1. self-trapped holes (a peroxide at charge +2) in amorphous InGaZnO4 (cooled at 270 K/ps), mean over sites at the top of the valence band: HSE06 (remark: a learned potential made the glass; not checked against measurements, and a related check on crystals missed) (2+/0) level's depth below the conduction band minimum 1.77 eV, (2+/0) level relative to the valence band maximum 0.71 eV